DFT results

* monoclinic TaVSe<sub>5</sub> [Pm, no. 6], under biaxial strain of +2% in the (001) plane: PBE+D3(BJ) strain-induced change in total energy 2.122 meV atom⁻¹, direction-averaged in-plane stress σ<sub>ip</sub> (positive for tension) 0.606 GPa
* Li2TaNbO6 [R3], -1.5% biaxial strain in the (11-20) plane: PET-OMat-S (machine-learned potential) strain-induced change in total energy 4.047 meV atom⁻¹, direction-averaged in-plane stress σ<sub>ip</sub> (positive for tension) -4.038 GPa
* rutile GeO2 [P42/mnm], -1.5% biaxial strain in the (001) plane: PBE strain-induced change in total energy 4.852 meV atom⁻¹, direction-averaged in-plane stress σ<sub>ip</sub> (positive for tension) -5.089 GPa
* monoclinic Co<sub>3</sub>NiSi<sub>8</sub> [C2/m, no. 12], under biaxial strain of +0.8% in the (100) plane: PET-OMat-S (machine-learned potential) strain-induced change in total energy 1.345 meV atom⁻¹, direction-averaged in-plane stress σ<sub>ip</sub> (positive for tension) 2.073 GPa